Cu2HgSiTe3S (#8), Hg-site vacancy, Δμ at the growth limit of lowest defect ΔH_f
functional: r²SCAN+rVV10 with HSE06 band edges
formation energy (E_F = E_g/2): 0.61 eV

potassium lithium yttrium fluoride KLiYF5 (#14), F-site vacancy, 4e (0.04, 0.51, 0.82)
functional: r²SCAN with HSE06 band edges
transition level ε(+1/0) measured from the VBM: 7.37 eV
transition level ε(+1/0) measured down from the CBM: 2.19 eV
transition level ε(0/-1) measured from the VBM: 8.71 eV
transition level ε(0/-1) measured down from the CBM: 0.85 eV

CuGa2O(SeO3)3 (#53), neutral Ga-site vacancy, 4h site at (0, 0.51, 0.12), Ga-rich conditions
functional: DFT-r2SCAN
formation energy before geometry optimization: 9.58 eV
net magnetic moment change Δμ: 0.9 μB

La6Ge2Te3Se(11-2) slab (#12), La6Ge2Te3Se termination above La6Ge2Te3Se
functional: r²SCAN+rVV10
specific surface energy: 0.70 J/m²

magnesium rhodium fluoride MgRhF6 (#148), (01-12) surface plane, a half-occupied layer of F termination above 2 F and MgRh
functional: DFT-r2SCAN
specific surface energy: 0.37 J/m²

Te2O3F2 (#2), substitutional C impurity at the O site, 2i site at (0.01, 0.87, 0.7)
functional: r²SCAN+rVV10 with HSE06 band edges
remark: further charges may be stable
unpaired electron number in the q = +4 state: 0.00
unpaired electron number in the q = +3 state: 1
unpaired electron number in the q = +2 state: 0.00
unpaired electron number in the q = -2 state: 0.00

ZnPtF6 (R-3), Dy on Pt's site, in the growth that favours it most
functional: r²SCAN with HSE06 band edges
remark: further charges may be stable
formation energy (E_F = E_g/2): 0.95 eV

lithium praseodymium oxide LiPrO2 (#14), (102) surface plane, PrO termination above O, from the bulk band edges
functional: DFT-HSE06
remark: 4f levels left out
valence band maximum below the vacuum level: 5.03 eV